When a (001)-oriented film of Ni3GeSi2 (about 8 Å thick ({101} on the underlying tetragonal axes), with Co for the outermost Ni) is calculated with DFT (PBEsol), the density of states N(E) averaged over approximately EF ± 0.2 eV is 0.573 states/eV per atom, the near-EF spin polarization is -22.58 % and the maximum atom-resolved spin moment is 0.663 μ_B.
When a neutral carbon vacancy defect (Vac_C) in Ti5NbCN5 (P3m1) (48-atom cell, from the pure elements) is calculated with PET-MAD-S 1.6 (machine-learned potential), the formation energy is 1.14 eV.
We ran DFT-LDA on a (010) slab of Ga2Si2O7 (P2_1/c) (9.4 Å film) (remark: doubtful: it includes the strain energy of another functional's geometry) and found that its surface energy is 1.27 J m-2.
When B2Si2Ge2AsP (P-4) is calculated with HSE06 hybrid DFT, the theoretical electronic band gap is 0.69 eV.
When SrLaAu3 (Cmcm) is calculated with HSE06 hybrid DFT, the density of states N(E) averaged over approximately EF ± 0.2 eV is 0.446 states/eV per atom.
We ran r²SCAN+SOC on a neutral scandium antisite on the aluminum site (Sc_Al) in Sc3RuAl2 (P4/mmm) (24-atom cell, from the pure elements) and found that its formation energy is 1.62 eV.
We ran r2SCAN meta-GGA on a nickel-on-aluminum substitution (Ni_Al) in calcium titanate-type MgAl2O4 (1 in 20) and found that its ΔE_sub is 5.69 eV.
When a neutral Pt-on-Co antisite (site 1 of 2) in IrCo6Pt (P-6m2) (24-atom cell) is calculated with HSEsol (remark: doubtful: the cells may be in different spin or electronic states, so their differences needn't come from the stated change), the net spin magnetic moment per cell is 39.5 μ_B.
When a (100) slab of Sc3PdGe3 (C2/m) (9.5 Å film) is calculated with r2SCAN meta-GGA, the work function Φ is 3.71 eV.
When a copper-on-gold substitution (Cu_Au) in Ba5Au2Ga (Fmmm) (1 in 8) is calculated with r2SCAN meta-GGA, the density of states N(E) averaged over approximately EF ± 0.4 eV is 0.972 states/eV per atom.
When a neutral molybdenum antisite on the sulfur site (Mo_S) (next to 2 Mo and 1 Ti) in a sheet of TiMoReS6 (27-atom cell) is calculated with optB88-vdW, the density of states N(E) averaged over approximately EF ± 0.4 eV is 0.226 states/eV per atom.
We ran HSE06 hybrid DFT on a (10-10) slab of Zr3Au3Cu2 (P-62m) (5.9 Å film) (remark: doubtful: it includes the strain energy of another functional's geometry) and found that its surface energy is 2.00 J m-2.